We ran PBEsol+D3 on HILi$_{6}$S$_{2}$ in C2 (ε$_{biax}$ = +3% in the (001) plane) and found that its harmonic mean of the directional hole effective masses is 1.143 mₑ, its strain energy per atom is 5.227 meV atom⁻¹ and its average of the two in-plane principal stresses (tension taken as positive) is 1.556 GPa.